Compound & System & Method & Remark & Binding energy (positive if bound) relative to a free H atom and a free OH radical (charge +2 before and after) [eV] & Binding energy (positive if bound) relative to a free H atom and a free OH radical (charge 0 before and after) [eV] & Binding energy (positive if bound) relative to a free H atom and a free OH radical (Fermi level at the VBM of 4H-SiC) [eV] & Binding energy (positive if bound) relative to a free H atom and a free OH radical (Fermi level at mid-gap of 4H-SiC) [eV] & Binding energy (positive if bound) relative to a free H atom and a free OH radical (Fermi level at the CBM of 4H-SiC) [eV] \\
\hline
an O vacancy with added H and OH near the interface of nitrided SiO2 on the polar faces of 4H-SiC & 0.9 Å into the amorphous SiO2 from interface 1, the Si face, (0001), of 4H-SiC against nitrided SiO2 & DFT-HSE06 & one site in one model; a lower structure may be missing; not checked against measurements & 8.78 & 7.07 & 8.78 & 7.07 & 7.07 \\